Calculated properties

- bare a-InGaZnO4, surface O atom (bonded to Ga, Zn and In, and to Ru of the adsorbate; 2.0 Å below the adsorbate-free surface's top heavy atom) beside intact adsorbed RuO4, surface coverage 0.86 nm⁻²: r2SCAN+rVV10 (remark: one small patch, and a learned potential made the glass) r(O-Ga) 1.91 angstrom, r(O-Zn) 1.97 angstrom, r(O-In) 2.16 angstrom, surface–adsorbate O–Ru bond length 2.42 angstrom